At the TASK level, rock-salt InSe (No. 225) shows a near-Fermi-level density of states (DOS, window half-width ≈ 0.2 eV) of 0.458 states/eV per atom and an average Fermi velocity of 8.623 10⁵ m/s.
At the GGA-PBEsol level, the (11-20) face of yttrium nickel arsenide Y2NiAs2 (No. 194) (slab thickness = 6.1 Å) shows an E_vac − E_CBM of 3.82 eV.
At the PET-MAD-S 1.6 (machine-learned potential) level, the neutral point defect Ta_Ti (site 1 of 2) in titanium tantalum antimonide Ti5TaSb2 (No. 115) (pure-element reservoirs, 32-atom supercell) shows a formation enthalpy of 0.42 eV.
According to r2SCAN+D3(BJ), a nanosheet of YBiO2I2 (No. 99) (2-layer slab) (remark: doubtful) has an E_vac − E_CBM of 4.57 eV.
According to r²SCAN, the (100) face of Au3Ag5 intermetallic (No. 119) (slab thickness = 4.1 Å) has a vacuum work function of 4.66 eV.
According to r²SCAN, the point defect Rh_Ir in A15 Ti3Ir (No. 223) (sublattice concentration 1/8) has an energy of substitution of 0.76 eV.
At the r2SCAN+D3(BJ)-ATM level, ordered RbMg0.5Cd0.5F3 (No. 123) shows a calculated largest energy gap near the Fermi level of 5.385 eV and a calculated occupied-unoccupied gap of 5.385 eV.
According to HSE, the (110) face of Hf2VZn intermetallic (No. 123) (slab thickness = 6.9 Å) (remark: doubtful: it includes the strain energy of another functional's geometry) has a surface energy of 1.43 J m⁻².